Computed values

| crystal | symmetry | system | theory | remark | result |
|---|---|---|---|---|---|
| trifluorophosphine sulfide (PSF3) | Pmn21 | - | r2SCAN+D3(BJ) | without LO-TO splitting | highest zone-center phonon frequency 952 cm⁻¹ |
| HfK2Na2Te4 | C222 | - | rev-vdW-DF2 | - | hole mass (harmonic mean over directions) 0.828 m_e |
| AlIn5N3P3 | P3m1 | under +1.8% shear between [0001] and [1-100] | PBEsol | - | lowest optical phonon at the zone centre (negative if imaginary) 32.88 cm⁻¹ |
| AgCuSb | F-43m | - | BEEF-vdW | - | bulk modulus 69 GPa |
| Au3Se4Ta | P-43m | - | TPSSh | - | calculated band gap 1.15 eV |
| KRbS4Sc2 | P-6m2 | - | PBEsol | - | bulk modulus 52 GPa |
| Cu4MgY | F-43m | in the MgYCo4 lattice | HSE06 | - | density of states within about 0.2 eV of the Fermi level 0.365 states/eV per atom |
| MgZrN2 | R-3m | +2% biaxial strain in the (0001) plane | PBEsol | - | energy relative to the unstrained cell 13.41 meV/atom; mean in-plane stress, positive in tension 9.402 GPa |
| CsLiS | R-3m | - | PET-OMAD-S (machine-learned potential) | - | lowest optical phonon at the zone centre (negative if imaginary) 36.70 cm⁻¹ |
| MnRhSnTi | F-43m | - | LDA | without LO-TO splitting | highest zone-center phonon frequency 245 cm⁻¹ |
| AuPt5 | P-62m | - | PET-OMat-S (machine-learned potential) | - | formation energy 0.09 eV per atom |
| GaLa2Si2 | P4/mbm | - | HSE06 | - | elastic constant C44 67.48 GPa; Poisson's ratio (Hill average) 0.248; longitudinal speed of sound in a polycrystal 4.451 km/s; transverse speed of sound in a polycrystal 2.575 km/s; elastic Debye temperature 294.3 K |
| HfN2Zr | P4/mmm | - | r2SCAN | - | volume 11.8 Å³ per atom |
| BiCsF6Rb2 | R3 | - | PET-MAD-S 1.6 (machine-learned potential) | without LO-TO splitting | highest zone-center phonon frequency 412 cm⁻¹ |
| Ag2GeMgO4 | I-4 | - | optB88-vdW | - | calculated band gap 0.43 eV |
| Cd3In3P3S2Se | Cm | - | LDA | - | hole mass (harmonic mean over directions) 0.111 m_e |